Crystal & Functional & Shortest Ru-Si distance (adsorbate Ru, surface Si) [Å] & Shortest Ru(adsorbate)–Ru(surface) bond length [Å] & Shortest C-Ru distance (adsorbate C, surface Ru) [Å] & Shortest Cl-Ru distance (adsorbate Cl, surface Ru) [Å] & Maximum Ru–C bond distance in the adsorbate [Å] & Maximum C–O bond distance in the adsorbate [Å] \\
\hline
RuCl₂(CO)₃ on CsCl-type RuSi(110) terminated by both Ru and Si & rev-vdW-DF2 & 2.44 & 2.92 & 2.18 & 2.53 & 1.99 & 1.18 \\